{"formula": "clean W(110)", "case": "reaction Mo(MeCp)(CO)2(NO) → O* + C8H7MoNO2* (Mo(MeCp)(CO)2(NO) = dicarbonyl(methylcyclopentadienyl)(nitrosyl)molybdenum) at a full inhibitor layer of acetic acid (bound by AcOH → C2H3O2* + ½ H2; 7.4 per nm²), less one molecule per cell,, 1.48 nm² cell, gas at 10 Pa", "xc": "transition-state theory on rev-vdW-DF2//r²SCAN+rVV10", "remark": "not checked against measurements; a product has no bond to the surface, and might desorb; its electronic state is in doubt; with estimated vibrations", "log k_b (base 10, backward reaction, s⁻¹) at 250 °C": -12.2}
{"formula": "pristine (100) surface of TiN", "case": "reaction MoO2Cl2 → MoO2Cl* + Cl* at a full inhibitor layer of ethanethiol (bound by EtSH → C2H5S* + ½ H2; 5.0 per nm²), less one molecule per cell,, 1.78 nm² cell, gas at 10 Pa", "xc": "transition-state theory on optB88-vdW//r²SCAN+rVV10", "remark": "not checked against measurements; from a constrained structure, not a true saddle; its electronic state is in doubt; other bonds change too; the inhibitors move aside, over an unknown barrier; with estimated vibrations", "log k_b (base 10, backward reaction, s⁻¹) at 400 °C": 7.0}
{"formula": "amorphous HfO₂ film surface with an areal OH density of 6.7/nm²", "case": "reaction O-H* + Hf(NMe2)4 → O-Hf(NMe2)3* + HNMe2 (Hf(NMe2)4 = tetrakis(dimethylamido)hafnium) at a full inhibitor layer of (diethylamino)trimethylsilane (bound by SiMe3(NEt2) + H* → SiC3H9* + C4H11N; 2.5 per nm²), 1.19 nm² cell, gas at 10 Pa", "xc": "transition-state theory on HSE06-D3(BJ)//r²SCAN+rVV10", "remark": "not checked against measurements; a surface atom is drawn up, over an unknown barrier; one patch of a glass that a learned potential made; the top may be a constrained point on the way into the layer; with estimated vibrations", "log k_b (base 10, backward reaction, s⁻¹) at 250 °C": 4.9}
{"formula": "clean Mo(110)", "case": "reaction Ru(EtCp)2 → C14H17Ru* + H* (by C-H scission; Ru(EtCp)2 = bis(ethylcyclopentadienyl)ruthenium) at a full inhibitor layer of aniline (bound by aniline → C6H6N* + ½ H2; 2.6 per nm²), 1.54 nm² cell, gas at 10 Pa", "xc": "transition-state theory on optB88-vdW//r²SCAN+rVV10", "remark": "not checked against measurements; a product has no bond to the surface, and might desorb; an unconfirmed saddle; other bonds change too; with estimated vibrations", "log k_b (base 10, backward reaction, s⁻¹) at 250 °C": -1.6}